DFT results

Cu4GaGe3 (R3) / PBEsol / mass density 7.844 g cm⁻³ / mean nearest-neighbour distance 2.529 Å / cell parameter a 6.282 Å / c-axis length 10.07 Å / mean Cu-site bond distance (CN = 13) 2.855 Å